First-principles data

## OH-terminated amorphous SiO2 (4.1 OH nm⁻²), reaction Mo(CO)6 → Mo(CO)5* + CO at a full inhibitor layer of 1,2,4-triazole (bound by triazole + OH* → C2H2N3* + H2O; 3.4 per nm²), A = 1.45 nm² per cell
r2SCAN+rVV10 results
remark: one patch of a glass that a learned potential made; the slab has a lower form
Bader charge of the reacting O atom at the transition state: -1.67 e
Bader charge of the reacting Mo atom at the transition state: 1.38 e
Bader charge of the reacting C atom at the transition state: 1.20 e